formula; symmetry; case; functional; remark; result
SrNiMnZn; R3m; -; DFT (r2SCAN); -; "theoretical density 5.131 g/cm3; nearest-neighbor distance averaged over all atoms 2.640 angstrom; lattice parameter a 4.271 angstrom; lattice parameter c 16.39 angstrom; mean bond length between the Mn site and its 6 nearest neighbours 2.557 angstrom"
Y2PtAg; Amm2; -; r2SCAN+SOC; -; enthalpy of formation -0.83 eV/atom
CuAuSn; I4/mmm; +1.5% biaxial strain parallel to (001); MS-PBEl; doubtful; energy difference ΔE with respect to the unstrained lattice 2.589 meV atom⁻¹
V3P; Pm-3n; -; hybrid DFT (HSE06); -; bulk modulus 238 GPa
RbPtO6Cl; P312; -1% strain applied along the [0001] axis; DFT (r2SCAN); -; ε_s 8.3
TiCu2; Cmcm; -; EAM (force field); doubtful: it relaxed to a cell whose proportions differ from the given one's by over 8%; volume 13.9 A^3/atom
MnCoNiMg; F-43m; -; DFT-PBEsol; -; volume 12.0 A^3/atom
half-Heusler YPdSb; -; -1.2% biaxial strain parallel to (001); MS1; -; theoretical lowest direct bandgap 1.078 eV